DFT results

compound; symmetry; case; functional; remark; result
Sn3Ge7Si6; R3m; neutral Ge interstitial, 48-atom cell; r2SCAN meta-GGA; doubtful: the result may have an error that comes from the set-up or the analysis; maximum host-atom displacement 3.942 Å
Au₈In₃; C2/m; neutral Au vacancy (site 4 of 4), cell size N_atoms = 33; DFT (PBEsol); -; density of states within about 0.4 eV of the Fermi energy 0.311 states/eV per atom